Computed values

Calculations on LaIrGe (space group P-6m2, No. 187) with DFT-PBEsol yield a basal-plane ρλ of 14.33 10⁻¹⁶ Ω m² and a ρ_0 × λ (∥ c) of 11.36 10⁻¹⁶ Ω m².
With DFT-PBEsol, we obtain for Au2SiSb (space group R-3m, No. 166) a basal-plane ρλ of 7.940 10⁻¹⁶ Ω m² and a ρ_0 × λ (∥ c) of 9.434 10⁻¹⁶ Ω m².